Calculated properties

HSE06 on r2SCAN geometries predicts that an O atom (bonded to 2 In and 2 Zn; 2.98 Å from the defect) at an O vacancy holding one H (charge -1; as H on metal; the missing O was bonded to 1 In, 1 Ga and 1 Zn; nearest metals In at 1.6 Å, Ga at 1.7 Å, Zn at 2.5 Å, Zn at 2.7 Å and Ga at 3.7 Å) in glassy InGaZnO4 (remark: such values missed their lab check; a learned potential made the glass; metals trap two of the electrons, and in HSE06 such forms are almost never as stable as charge +1; the sign means little, as η is near 1) has a ¹⁷O quadrupole coupling C_Q (eQV_zz/h) of -1.09 MHz.